Formula  Symmetry  System  Functional  Result  measured
TmOBr  R-3m  temperature: 300  r2SCAN+rVV10  c-axis lattice thermal conductivity at room temperature from the Boltzmann transport equation with r2SCAN 1.63 W/mK  -
SnLiSb  P4/nmm, no. 129  -  r2SCAN meta-GGA  hyperbolic bandwidth 0.00 eV; C* (CIE L*C*h) 2; CIE L* 92; CIELAB a* 0.00; CIE 1976 colour parameter b* 1; solar absorptance of a flat surface 21 %  -
CuLaSb₂  P4/nmm, no. 129  -  r2SCAN meta-GGA  phonon contribution to the resistivity at room temperature along the best-conducting axis 28.97 μΩ cm  -
Os2Pt  R-3m  -  r2SCAN meta-GGA  TDDFT absorption depth at 30.4 nm 14.3 nm; TDDFT absorption depth at 58.4 nm 3.4 nm; TDDFT reflectance at 30.4 nm 2.08 %; TDDFT reflectance at 58.4 nm 37.3 %  -
InNaTeSe  I2₁2₁2₁, no. 24  -  r2SCAN meta-GGA  ρ 4.22 g/cm3; formation energy ΔE_cp relative to the most competing phases 6 meV/atom; cohesive energy (E_coh) 2.94 eV per atom  -
Na2Au  I4/mcm  -  r2SCAN meta-GGA  solar absorptance of a flat surface 24 %; −ε_1/ε_2 at 555 nm 3.24; reflectivity at 555 nm 82 %; luminous transmittance in daylight (10 nm film) 66 %; variation of reflectance R with polarisation at 555 nm 20 points  -
hafnium disulphide  Fd3̄m, no. 227  -  r2SCAN+rVV10  ε(0) 33.4  HfS2 (P-3m1): static permittivity 23.1 (in the basal plane, infrared reflectivity)
OsCa₄Li₃N₄  Cmmm, no. 65  -  DFT (PBEsol)  magnetization M 0.03 μ_B/atom  -